Computed values

diffusion of the W vacancy along the (211) twin boundary in C11b WSi2
functional: RPBE
remark: not checked against measurements; may depend on the cell's width
migration barrier along the easiest direction, referenced to bulk: -2.26 eV
migration barrier in the easiest direction minus the bulk's, plus the segregation energy: -2.60 eV

monoclinic HfO2 (P21/c), Lu on Hf's site next to Lu on Hf's site, net spin 0 μB at charge 0 and 1 μB at charge -1, in a metastable form at charge -1
functional: DD-r2SCAN
remark: one charge is never the lowest (negative U); such values missed their lab check
vertical emission energy for radiative electron capture at charge state 0: 0.32 eV

amorphous SiO2 slab bearing 4.1 OH per square nanometer of surface, band of the bend of OH bonded to Si (mixed with the Si-O stretch of OH bonded to Si; motion of the slab's own bonds; the lower in wavenumber of 2 such; 2 modes per cell) at the reacting site after the step O-H* + O-Ru(C5H5)* → (O)2Ru* + CpH (earlier: RuCp2 binds at O-H and loses Cp as CpH), 1.5 nm² cell
functional: r2SCAN+rVV10
remark: such values missed their lab check in r2SCAN+rVV10; one small patch, and a learned potential made the glass; the product may have lower forms
harmonic frequency ω of the band's lowest-frequency mode: 860 cm⁻¹
harmonic wave number of the uppermost mode in the band: 870 cm⁻¹

Pt substituted at the Ta position in non-crystalline Ni50Ta50, mean over sites
functional: DFT-r2SCAN
remark: a learned potential made the glass
net Bader charge of Pt: -1.42 e
atomic volume of Pt from Bader analysis: 20.1 Å^3
μ(Pt): 0 μ_B
distance between Pt and the closest atom: 2.50 Å

the reaction SiHCl3* → SiCl3* + H* on Ni-terminated δ-Ni2Si(100) (axes b < a < c) precovered with 5.7 CO per nm², 1.05 nm² cell
functional: rev-vdW-DF2
remark: this method missed its lab check on clean surfaces' barriers; the layer rearranges into a higher form than its reference, and a lower one may exist
ETS − E(gas-phase reactant): -0.46 eV
transition-state energy relative to that on the clean surface, both referenced to the gas phase: 1.07 eV

hydroxylated h-La2O3(0001) (10.0 OH nm⁻²), band of the O-H stretch of weakly hydrogen-bonded OH bonded to three La (the lower in wavenumber of 2 such; one mode per cell) at the reacting site before the step O-H* + HfCl4 → O-HfCl3* + HCl, 1.2 nm² cell
functional: r2SCAN+rVV10
remark: such values missed their lab check in r2SCAN+rVV10; one of several forms of this termination
band position (harmonic approximation): 3719 cm⁻¹
ν̃_harm with H replaced by ²H: 2706 cm⁻¹

B monomer on W(211)
functional: RPBE
remark: not checked against measurements
adatom binding energy relative to the free atom (negative = bound): -6.007 eV

amorphous indium zinc oxide with an atomic In:Zn ratio of 1:3, Zn atom (bonded to 4 O and 1 H; to 4 O without the defect; 1.81 Å from the defect) at an O vacancy holding two H (charge 0; as two H on metals; the missing O was bonded to 1 In and 3 Zn; nearest metals In at 2.0 Å, Zn at 2.1 Å, Zn at 2.1 Å, Zn at 2.3 Å and In at 3.3 Å)
functional: DFT-r2SCAN
remark: such values missed their lab check; a learned potential made the glass
⁶⁷Zn quadrupolar coupling constant C_Q: 30.3 MHz
asymmetry ηQ of the quadrupole coupling tensor: 0.58

amorphous gallium zinc oxide with an atomic Ga:Zn ratio of 5:1, O atom (neighbours Ga at 1.85 Å (which has 4 O), Ga at 1.92 Å (4 O), Ga at 1.97 Å (4 O); 1.42 Å from the defect) at an O vacancy (charge +2; the missing O was bonded to 3 Ga; nearest metals Ga at 2.0 Å, Ga at 2.2 Å, Ga at 2.2 Å, Ga at 3.1 Å and Ga at 3.6 Å), 1 eV broadening, energy scale calibrated to ZnO's measured peak
functional: r2SCAN with a full core hole
remark: not checked against measurements; a learned potential made the glass
O K-edge XAS peak cross-section (1st of 3 peaks): 1.22 Mb
O K-edge XAS peak cross-section (peak 2 of 3): 0.67 Mb
photoabsorption cross-section σ at the 3rd of 3 O K-edge peaks: 0.55 Mb

C (Fd-3m), Be on C's site next to Si on C's site, charge -1, spin 1/2, about C3v symmetry, nucleus: C with 4 C at 1.53 to 1.55 Å, 4.95 Å from the atom with the most spin, mean of 3 alike
functional: r2SCAN on HSE06 geometries
remark: in a test radical the isotropic part was over 25% off the all-electron value
A_iso(¹³C): 20.3 MHz
dipolar part of the ¹³C hyperfine interaction, (A∥ − A_iso)/2: 2.03 MHz

atomic H adsorbed on Si-terminated CoSi2(111) precovered with 3.4 (EtCp) per nm², 1.49 nm² cell
functional: RPBE//rev-vdW-DF2
remark: the same calculation in rev-vdW-DF2 missed its lab check on clean surfaces; the layer has a lower arrangement that the search missed; the clean surface's cell may differ in width
ΔE_ads relative to the clean surface (positive = weaker adsorption): -0.10 eV

gas-phase dissociative electron attachment e⁻ + ZrH(vinyl)3 → ZrH(vinyl)2 + C2H3⁻
functional: PBE0-D3(BJ)//ωB97X-D3(BJ)
remark: not checked against measurements
thermochemical threshold Eth(0 K): 2.85 eV

theta-Al2O3 (#12), Hf_Al-N_O pair, charge -1, spin 1/2, on the Al site with 6 O at a mean 1.93 Å and the O site with 4 Al at a mean 1.93 Å, about Cs symmetry, nucleus: O with 3 Al at 1.77 to 1.86 Å, 3.4 Å from the atom with the most spin
functional: DD-PBE0 on HSE06 geometries
isotropic hyperfine parameter a for ¹⁷O: -34.6 MHz
¹⁷O anisotropic hfi parameter (A∥ − a)/2: -3.51 MHz
nuclear quadrupole coupling constant of ¹⁷O: 3.06 MHz
atomic spin population (Voronoi partitioning): 0.050 electrons

amorphous organosilicate dielectric (SiCOH) with a CH2 bridge fraction of 0.25 (model composition Si32C16O48H32), reaction Si-O + CH3OH → Si-OCH3 + H-O of one molecule with one Si-O bond, at one 1.62 Å bond picked as typical, with the attacked Si bonded to 3 O and 1 C, and the leaving O to 2 Si at an angle of 133° to the bond, at the transition state
functional: r2SCAN+rVV10
remark: the glass is a bond-switching model; the highest of 2 saddles
Bader charge on Si at the site of attack: 3.14 e
AIM charge on the departing oxygen atom: -1.52 e
Bader charge on the O atom of the molecule: -1.36 e
net Bader charge on the transferring H: 0.66 e

amorphous mixed oxide of indium, gallium and zinc in the atomic proportions 3:2:1, O atom (bonded to 1 In and 2 Ga at 1.89 to 2.18 Å), defect-free, quenched sample 6
functional: DFT-r2SCAN
remark: such values missed their lab check; a learned potential made the glass
C_Q(¹⁷O): 4.38 MHz
asymmetry ηQ of the quadrupole coupling tensor: 0.38

an O vacancy with 2 N in place of 2 O beside it near the interface of amorphous HfO2 on amorphous InGaZn4O7, 0.6 Å into the amorphous InGaZn4O7 from interface 1
functional: TASK
remark: one site in one model; the glass itself may hold the carrier; involves a charge at which two N have bonded as N2 or its anion; the defect moves or rebonds away from this site; includes a wider rearrangement of the stack; an unsure charge correction; the same calculation in HSE06 missed its lab check
E(+6/+2) − EV, with EV of amorphous InGaZn4O7: 0.79 eV